Computed values

Compound & Method & Remark & Result \\
\hline
1L-ZrS₂/1L-PtTeS & r2SCAN+rVV10 with HSE06 band edges & this method failed a lab check: barrier for holes & valence band discontinuity ΔEv (positive if higher in PtTeS) 0.497 eV \\
HfS2 on PdS2 & r2SCAN+rVV10 with HSE06 band edges & this method failed a lab check: barrier for holes & valence band discontinuity ΔEv (positive if higher in PdS₂) 0.636 eV \\
1L-YOBr/1L-PtSeS & r2SCAN+rVV10 with HSE06 band edges & this method failed a lab check: barrier for holes & valence band discontinuity ΔEv (positive if higher in PtSeS) 1.33 eV \\
PdS2 on MoSeTe & r2SCAN+rVV10 with HSE06 band edges & this method failed a lab check: barrier for holes & valence band discontinuity ΔEv (positive if higher in MoSeTe) 1.16 eV \\